crystal  system  functional  Os-S distance (center to ligand) [Å]  S-Os-S angle [degrees]
gaseous OsS2  name: osmium disulfide  ωB97X-D3(BJ)  2.042  122
gaseous OsS3  name: osmium trisulfide  ωB97X-D3(BJ)  2.051  120